- amorphous InGaO_x (In/Ga = 1/5), Ga atom (bonded to 4 O; 3.37 Å from the defect) at an O vacancy (charge +2; the missing O was bonded to 3 Ga; nearest metals Ga at 2.2 Å, Ga at 2.3 Å, Ga at 2.3 Å, Ga at 3.4 Å and In at 3.4 Å): DFT-r2SCAN (remark: not checked against measurements; a learned potential made the glass; without the cell's charged background, about 0.2 eV higher per unit of positive charge; with the core hole its sign may differ) initial-state Ga 1s binding-energy shift (relative to its element's mean in the defect-free film) 0.26 eV, initial-state Ga 1s binding-energy shift (relative to the same atom without the defect) 0.26 eV